Simulation summary

When ScPd14Te [P4/mmm] is calculated with DFT-r2SCAN, the V/N is 15.5 Å3/atom.
When LaZnFeSnO6 [Pc] is calculated with r2SCAN+U, the average electron effective mass is 47.00 m0.